Simulation summary

| Crystal | System | Functional | Remark | E_mix (reference: TaS2 and WS2 sheets of the same type) [meV per atom] |
|---|---|---|---|---|
| Ta3WS8 | 2D sheet | PBE | doubtful: the cell and its end members may not have kept one structure | 8.055 |